Simulation summary

DFT-r2SCAN predicts that Mg8ZrHg7 [Pmm2] has a heat of formation of -0.21 eV atom⁻¹.